First-principles data

Q: What does PBEsol on HSE06 geometries give for a nearest-neighbor F_O–F_O pair in orthorhombic disilicon dinitride oxide (Cmc21, #36) (charge -1, spin 1/2, about Cs symmetry, nucleus: N with 3 Si at 1.71 to 1.80 Å, 1.8 Å from the atom with the most spin, mean of 2 alike) (remark: this charge is never the stable one)?
A: The isotropic ¹⁴N hfcc is 19.2 MHz, the ¹⁴N anisotropic hyperfine constant b (A∥ = a + 2b) is 2.13 MHz, the ¹⁴N quadrupole coupling constant e²qQ/h is -2.09 MHz and the Voronoi spin population of the atom is 0.054 electrons.

Q: What does LAK ΔSCF on r2SCAN geometries give for the O atom (of those within 4 Å) whose 1s level changes most at an O vacancy (charge +2) in non-crystalline In-Zn oxide of metal composition In:Zn = 1:3 (remark: not checked against measurements; a learned potential made the glass; without the cell's charged background, about 0.2 eV higher per unit of positive charge; some sites include a lasting rearrangement of the glass)?
A: The O 1s BE shift vs. the defect-free film's O mean (average of 34 sites) is 0.35 eV, the O 1s core-level binding energy shift relative to the O average in the defect-free film (minimum over 34 sites) is -0.59 eV, the O 1s core-level binding energy shift relative to the O average in the defect-free film (maximum over 34 sites) is 1.20 eV, the relative O 1s binding energy (O mean in the defect-free film set to zero), mean across the 8 sites with 2 In + 2 Zn coordination is 0.32 eV, the relative O 1s binding energy (O mean in the defect-free film set to zero), mean across the 14 sites with 1 In + 3 Zn coordination is 0.46 eV and the O 1s core-level shift (CLS) averaged over the 8 sites with 4 Zn as bonded neighbours and referenced to the mean O binding energy in the defect-free film is 0.42 eV.